Simulation summary

When the reaction AlH3I* + ScI2* → AlH2I* + ScHI2* on Al/Sc-terminated Al3Sc(111) is calculated with harmonic transition-state theory on rev-vdW-DF2 (remark: this method missed its lab check on barriers; the barrier may be too low, as DFT didn't follow the whole path), the log10 k_b (s⁻¹ per site, unit coverages) at 300 °C is 7.1.

When an In atom (bonded to 5 O; 3.98 Å from the defect) at an O vacancy (charge +2; the missing O was bonded to 2 In and 1 Zn; nearest metals Zn at 2.0 Å, In at 2.1 Å, In at 2.3 Å, Zn at 2.7 Å and Zn at 3.1 Å) in amorphous InGaZnO₄ is calculated with HSE06 on r²SCAN geometries (remark: such values missed their lab check, which had only other elements; a learned potential made the glass), the ¹¹⁵In quadrupolar coupling constant C_Q is 352 MHz.

When a Fe interstitial defect complexed with a substitutional Ge impurity (Feᵢ–Ge_Si) in Si (charge +1, spin 3/2, about Cs symmetry, nucleus: Si with 4 Si at 2.36 to 2.43 Å and 1 Fe at 2.68 Å, 2.68 Å from the atom with the most spin) is calculated with PBEsol on HSE06 geometries (remark: the isotropic part lacks core polarization), the isotropic HFCC of ²⁹Si is -3.30 MHz and the anisotropic part b of the silicon-29 hyperfine interaction (where A∥ = a + 2b) is -1.07 MHz.

We ran rev-vdW-DF2//r²SCAN+rVV10 on the reaction [C2H3O2]* + Ru(dmbd)(CO)3 → [C2H3O2]Ru(dmbd)(CO)2* + CO (Ru(dmbd)(CO)3 = tricarbonyl(2,3-dimethylbutadiene)ruthenium) at a full inhibitor layer of acetic acid (bound by AcOH → C2H3O2* + ½ H2; 7.6 per nm²) on bare Ru(0001) (1.57 nm² cell) (remark: not checked against measurements; an unconfirmed saddle) and found that its E_TS − E(separated reactants) is 2.04 eV and its energy barrier with respect to the adsorbed state is 2.40 eV.

We ran r²SCAN on r²SCAN+rVV10 geometries on a surface Hf atom (bonded to 6 O, and to N of the adsorbate; 3.2 Å below the adsorbate-free surface's top heavy atom) beside intact adsorbed NEt3 on a-HfO₂ functionalized with OH at 6.7 groups/nm² (θ = 0.84 nm⁻²) (remark: one small patch, and a learned potential made the glass) and found that its Bader charge on Hf in the ground state is 2.61 e and its final-state Bader charge of Hf, including the core-hole charge is 2.74 e.

When the gas-phase reaction B(NMe2)2(OiPr) → B(NMe2)2 + OiPr is calculated with CCSD(T)//PBE0-D3(BJ) (remark: not checked against measurements), the reaction enthalpy for bond cleavage at 298 K is 540.2 kJ mol⁻¹.

When AlMe3 adsorbed on amorphous Si3N4 with 4.3 F and 4.3 NH per nm² (intact molecule, surface coverage 0.86 nm^-2) is calculated with RPBE-D3//r²SCAN+rVV10 (remark: not checked against measurements; one small patch, and a learned potential made the glass; counts from the monomer, though the vapour can be largely dimers; the surface is metastable, as it has a lower form), the electronic adsorption energy ΔE_ads, exothermic negative is -0.93 eV.

When the reaction MoOI3* → MoI3* + O* on Si-terminated hexagonal MoSi2(10-11) is calculated with r²SCAN+rVV10//rev-vdW-DF2 (remark: the same calculation in rev-vdW-DF2 missed its lab check; the surface itself rearranges; the saddle has no imaginary mode on a rigid slab), the intrinsic activation energy of the surface step, from the adsorbed reactant is 0.50 eV.

When a Si atom (bonded to 1 H at 1.58 Å, 1 O at 1.63 Å and 2 Si at 2.34 to 2.37 Å; bonded to the added H; 2.4 Å into the Si from the interface) at interstitial H (charge +1; 1.9 Å into the Si from the interface) in a stack of (001)Si/SiO₂ structure (model no. 2) is calculated with PBEsol ΔSCF on HSE06 geometries (remark: atoms' shifts narrowly missed their lab check; one small model of the interface; the frozen core made Si's shifts 12% too large in test molecules), the Si 2p chemical shift relative to the same atom in the absence of the defect is 0.90 eV, the initial-state component of the Si 2p CLS vs. the same atom in the defect-free cell is 0.99 eV and the Si 2p ΔBE, final-state part (with defect minus without, same atom) is -0.09 eV.

We ran optB88-vdW//rev-vdW-DF2 on transfer of one H atom from adsorbed cyclo[C(CH₂CH₃)(SiH₃)CHCHCHCH] to the surface, giving cyclo[C(CH₂CH₃)(SiH₂)CHCHCHCH]*, on the silicon-terminated (111) facet of NiSi₂ (remark: the same calculation in rev-vdW-DF2 missed its lab check) and found that its intrinsic activation energy of the surface step, from the adsorbed reactant is 1.14 eV and its transition-state energy relative to the gas-phase reactant is 0.17 eV.

We ran transition-state theory on HSE06-D3(BJ)//r²SCAN+rVV10 on the reaction Mo(NMe2)4 → Mo(NMe2)3* + NMe2* (with one of the surface's OH pulled off it and onto the Mo in the product's settled form, so that the unit has no bond to the surface; Mo(NMe2)4 = tetrakis(dimethylamido)molybdenum) on amorphous Al2O3 with 7.2 OH per nm² (1.11 nm² cell, gas at 10 Pa) (remark: r2SCAN+rVV10 missed its lab check on sticking probabilities; a higher saddle may lie on the way; a lower, reacted state exists; a product has no bond to the surface, and might desorb; a structure isn't fully relaxed; crowded by its periodic images; one patch of a glass that a learned potential made; other bonds change too; the product can fall back, so it assumes a further step that takes 1 s; the slab has a lower form; with estimated vibrations) and found that its log₁₀ of the net reaction rate per surface site (s⁻¹) at 150 °C, side reactions ignored is -9.6, its log₁₀ of the net reaction rate per surface site (s⁻¹) at 250 °C, side reactions ignored is -11.2, its log₁₀ of the net reaction rate per surface site (s⁻¹) at 350 °C, side reactions ignored is -12.4 and its log₁₀ of the net reaction rate per surface site (s⁻¹) at 450 °C, side reactions ignored is -13.2.

When a C atom (in C8H10O2Ru; bonded to 3 C and Ru; one of 2 alike) of the adsorbed product of the step Ru(dmbd)(CO)3 → Ru(dmbd)(CO)2* + CO* (dmbd = 2,3-dimethylbutadiene) on bare Mo(110) surface (θ = 0.89 nm⁻²) is calculated with r²SCAN+rVV10 (remark: the product may have lower forms), the minimum C–C bond length is 1.43 Å, the largest bond length d(C–C) is 1.50 Å, the carbon–ruthenium bond length is 2.20 Å and the vertical distance above the highest heavy atom of the adsorbate-free surface is 4.1 Å.